Crystal; Space group; Case; Functional; Computed electronic band gap [eV]
nickel copper tin antimonide Ni₆Cu₃Sn₂Sb; P-3m1; (10-10) slab, film 3.6 angstroms in thickness; DFT-HSE06; 0.00